At the r²SCAN with HSE06 band edges level, the Te(Se) defect in CuAlTeSe (Cc, No. 9) (at the chemical potential limit most favorable to the defect) shows an energy of defect formation with the Fermi level at the gap centre of 0.06 eV. According to r2SCAN meta-GGA, Au2AgAl (100) (P4/mmm, No. 123) (top layer a half-occupied layer of Au, then AgAl) has a γ_surf of 1.1 J m-2.